{"formula": "a-InGaZnO (In:Ga:Zn = 4:2:3)", "case": "In atom (neighbours O at 2.05, 2.14, 2.14 and 2.29 Å; nearest metal Ga at 3.18 Å; 1.88 Å from the defect) with the most spin in its sphere at an O vacancy (charge +1; the missing O was bonded to 3 In; nearest metals In at 1.9 Å, In at 2.2 Å, In at 2.3 Å, Ga at 3.0 Å and Zn at 3.1 Å)", "xc": "DFT (r2SCAN)", "remark": "not checked against measurements; a learned potential made the glass; it may ionize in a larger cell; this method's Ga and In couplings were 30 to 70% too small in two measured radicals; the isotropic part lacks core polarization; this form is never the stable one in HSE06", "¹¹⁵In Fermi contact hyperfine coupling [MHz]": 2132, "smallest-magnitude principal value of the ¹¹⁵In hyperfine tensor [MHz]": 2066, "intermediate-magnitude principal value of the ¹¹⁵In hyperfine tensor [MHz]": 2068, "principal ¹¹⁵In hyperfine coupling constant of greatest magnitude [MHz]": 2261}
{"formula": "polar orthorhombic HfO2 (space group Pca2_1) with 6.25% of the cations replaced by La and 6.25% by Ta", "case": "(001) epitaxial film, +2% biaxial strain, alloy modeled by one Hf28La2Ta2O64 SQS", "xc": "DFT (LDA)", "remark": "not checked against measurements", "lattice parameter a [Å]": 5.307, "b-axis length [Å]": 5.117, "c-axis lattice parameter [Å]": 4.967}
{"formula": "dissociation of adsorbed CH3CC into adsorbed CH2CC and H on Mo/N-terminated β-Mo2N(001)", "xc": "optB88-vdW//rev-vdW-DF2", "remark": "the same calculation in rev-vdW-DF2 missed its lab check", "activation energy (E_a) relative to the adsorbed reactant state [eV]": 0.44}
{"formula": "phosphosilicate glass with one P to eight Si (modelled as Si32P4O74)", "case": "one CO molecule, at one cell's lowest site, centred 3.19 Å from the nearest atom of the undisturbed glass, closest contact C to O 3.13 Å, at rest", "xc": "r2SCAN+rVV10", "remark": "the glass is a bond-switching model", "maximum guest harmonic frequency in the frozen-host approximation [cm-1]": 2180, "guest harm. vib. freq. (2nd highest, glass fixed) [cm-1]": 120, "3rd highest harmonic eigenfrequency of the guest with the glass immobilised [cm-1]": 110, "4th highest harmonic frequency of the guest (host atoms fixed) [cm-1]": 70, "5th highest harmonic frequency of the guest (host atoms fixed) [cm-1]": 60, "6th highest harmonic frequency of the guest (host atoms fixed) [cm-1]": 30}